r2SCAN with half a core hole run on amorphous In-Ga-O with In:Ga = 3:1, O atom (neighbours Ga at 1.82 Å (which has 4 O), In at 2.14 Å (5 O), In at 2.19 Å (5 O)), no defects, quench #3, broadening = 1 eV, energy calibrated to expt. ZnO peak (remark: such values missed their lab check; a learned potential made the glass) finished: photon energy at which the O K-edge absorption cross section first reaches 0.25 Mb = 531.61 eV, E_centroid (O K-edge XAS, 528–548 eV) = 538.77 eV, O K-edge XANES peak energy (peak 1 of 3) = 534.2 eV, energy of the 2nd of 3 peaks in the O K-edge XANES = 538.0 eV, oxygen K-edge NEXAFS peak position (3rd peak out of 3) = 540.7 eV
r2SCAN with a full core hole run on glassy InGaZnO4, O atom (of a hydroxyl; neighbours Zn at 2.00 Å (which has 4 O), Zn at 2.15 Å (4 O), In at 2.18 Å (6 O); H at 0.979 Å; 0.98 Å from the defect) at interstitial H (charge +1; as a hydroxyl; nearest metals Zn at 2.5 Å, Zn at 2.5 Å, In at 2.6 Å, Zn at 2.7 Å and Ga at 3.1 Å), 1 eV line broadening, absolute energy scale set by the measured peak of ZnO (remark: such values missed their lab check; a learned potential made the glass; includes a lasting rearrangement of the glass) finished: photon energy at which the O K-edge absorption cross section first reaches 0.25 Mb = 533.77 eV, E_centroid (O K-edge XAS, 528–548 eV) = 539.38 eV, O K-edge XANES peak energy (peak 1 of 2) = 537.0 eV, energy of the 2nd of 2 peaks in the O K-edge XANES = 538.3 eV
LAK with a full core hole on r2SCAN geometries run on amorphous mixed oxide of indium, gallium and zinc in the atomic proportions 1:1:4, O atom (of a hydroxyl; neighbours Zn at 2.04 Å (which has 5 O), Zn at 2.05 Å (4 O), In at 2.14 Å (5 O); H at 0.991 Å; 0.99 Å from the defect) at interstitial H (charge +1; as a hydroxyl; nearest metals In at 2.5 Å, Zn at 2.5 Å, Zn at 2.5 Å, Zn at 2.7 Å and In at 2.8 Å), 1 eV line broadening, absolute energy scale set by the measured peak of ZnO (remark: such values missed their lab check; a learned potential made the glass; includes a lasting rearrangement of the glass) finished: photon energy at which the O K-edge absorption cross section first reaches 0.25 Mb = 533.85 eV, E_centroid (O K-edge XAS, 528–548 eV) = 539.59 eV, O K-edge XANES peak energy (peak 1 of 2) = 537.3 eV, energy of the 2nd of 2 peaks in the O K-edge XANES = 539.0 eV
r2SCAN with a full core hole run on amorphous In-Zn-O with In:Zn = 1:3, O atom (neighbours Zn at 2.02 Å (which has 4 O), Zn at 2.04 Å (4 O), Zn at 2.05 Å (4 O), In at 2.20 Å (5 O); 2.07 Å from the defect) at an O vacancy (charge +2; the missing O was bonded to 1 In and 3 Zn; nearest metals Zn at 1.9 Å, In at 2.6 Å, Zn at 2.7 Å, Zn at 2.7 Å and Zn at 3.1 Å), 1 eV line broadening, absolute energy scale set by the measured peak of ZnO (remark: such values missed their lab check; a learned potential made the glass) finished: photon energy at which the O K-edge absorption cross section first reaches 0.25 Mb = 531.51 eV, E_centroid (O K-edge XAS, 528–548 eV) = 538.30 eV, O K-edge XANES peak energy (peak 1 of 3) = 533.6 eV, energy of the 2nd of 3 peaks in the O K-edge XANES = 540.7 eV, oxygen K-edge NEXAFS peak position (3rd peak out of 3) = 542.9 eV